Calculated properties

Within HSE06-D3(BJ)//r2SCAN+rVV10, the reaction Ga(CH3)2* → GaCH3* + CH3(g) (desorption of a radical) at a surface As atom on InAs (110) surface, otherwise clean (cell cross-section 1.57 nm² parallel to the surface) (remark: not checked against measurements; includes a rearrangement of the surface) is found to have an energy change on desorption of 3.06 eV.
The reaction Al(CH3)2* → AlCH3* + CH3(g) (desorption of a radical) at a surface P atom on otherwise clean GaP(110) (1.25 nm² cell) was studied in r2SCAN+rVV10 (remark: not checked against measurements), where its energy change on desorption equals 2.59 eV.